HgH2PO4 (P21/c): theory against experiment

Density. Calculations give 5.08 g/cm³ with r2SCAN+rVV10 and 4.84 g/cm³ with HSE06+D3. In the lab it is 4.7 g/cm³ (single crystal).